| formula | symmetry | method | remark | mixing energy relative to Tl3GeF7 and Tl3SiF7 in the P4/mbm structure [meV per atom] |
|---|---|---|---|---|
| ordered Tl3Si0.5Ge0.5F7 | Cmmm | DFT (r2SCAN) | doubtful: the cell and its end members may not have kept one structure | 0.244 |